Computed values

r2SCAN gives N on O's site with added H near the interface of amorphous Al2O3 on amorphous InGaZnO4 (0.2 Å into the amorphous InGaZnO4 from interface 1) (remark: one site in one model; includes a wider rearrangement of the stack; not checked against measurements) an E_bind (> 0 if bound) relative to interstitial H 4.7 Å into amorphous InGaZnO4, E_F at CBM (a-InGaZnO4) of 0.78 eV.